Calculated properties

C [Fd-3m], Be on C's site next to Sn on C's site, charge +1, spin 1/2, about Cs symmetry, nucleus: C with 4 C at 1.52 to 1.55 Å, 2.37 Å from the atom with the most spin, mean of 4 alike / HSE06 / ¹³C Fermi contact term a 8.77 MHz / b(¹³C) (where A∥ = a + 2b) 3.06 MHz / Voronoi atomic spin population ρ 0.020 electrons / atomic s spin population ρs (PAW sphere) 0.002 electrons / spin-up minus spin-down p occupation in the atom's PAW sphere 0.015 electrons
4H-SiC, (Cl(C) + Mg(Si)) complex, 4H polytype, charge 0, spin 1/2, on the hexagonal site of C and the quasi-cubic site of Si, about C1 symmetry, nucleus: C with 4 Si at 1.83 to 1.90 Å, 1.83 Å from the atom with the most spin, the higher in isotropic coupling's size of 2 such / r2SCAN on HSE06 geometries (remark: in a test radical the isotropic part was over 25% off the all-electron value) / ¹³C Fermi contact term a 31.6 MHz / b(¹³C) (where A∥ = a + 2b) 2.26 MHz